First-principles data

## 1:2 ordered perovskite barium magnesium tantalum oxide, (01-12) surface plane
r²SCAN results
IP: 5.7 eV

## silver indium molybdate (AgInMo2O8) [No. 15], (001) surface plane
r²SCAN results
IP: 6.5 eV

## Bi2S6O21 [No. 2], (001) surface plane
r²SCAN results
IP: 9.3 eV

## LaAl3Ge3 [No. 148], (11-23) surface plane
r²SCAN results
IP: 3.9 eV

## Ba3SiO [Pnma], (100) surface
r²SCAN results
IP: 1.7 eV

## stannite Cu2HgSiTe4 [I-42m], (001) surface
r²SCAN+rVV10 results
IP: 4.8 eV

## rhombohedral FeF3 [R-3c], (01-12) surface
r²SCAN+U results
IP: 9.6 eV

## Rb3SnBr6 [No. 148], (01-12) surface plane
r²SCAN results
IP: 4.8 eV